Calculated properties

| crystal | space group | theory | remark | E_form [eV atom⁻¹] |
|---|---|---|---|---|
| SrGa4Ge3 | P4/mmm | MACE-MPA-0 (machine-learned potential) | doubtful: it relaxed to a cell whose proportions differ from the given one's by over 8% | -0.13 |
| SrNiSi2 | Cmcm | DFT-PBEsol | - | -0.57 |
| C2H7ClN4O4Te | P-1 | rVV10 | - | -0.18 |
| C6H8Cl2N2Ni | P2/c | r2SCAN+rVV10 | - | -0.28 |
| CoRhAu | P4/nmm | rMS-RPBEl | doubtful: it includes the strain energy of another functional's geometry | 0.10 |
| HfRuGe | Ima2 | DFT-PBEsol | - | -0.80 |
| SrAg2SiTe4 | I222 | WC | - | -0.44 |
| Ge6Si5C5 | Cm | SevenNet-0 (machine-learned potential) | - | 0.38 |
| RbZn2I5 | C2 | DFT-HSE06 | - | -1.05 |
| Mg2Zn2S3Se | Cmm2 | DFT-HSE06 | - | -1.20 |
| Nb4VRh5 | P4/mmm | DFT-r2SCAN | - | -0.45 |
| BeCd2HgS4 | I-42m | PET-OMat-S (machine-learned potential) | - | -0.59 |
| CsNbO3 | R3m | DFT-HSE06 | - | -2.37 |
| Ca2Au4Zn3Ga | P-4m2 | DFT-r2SCAN | - | -0.54 |
| RuNi2Si2 | I4/mmm | DFT-PBEsol | - | -0.31 |
| AlB4N5 | Imm2 | RPA@r2SCAN | - | -1.15 |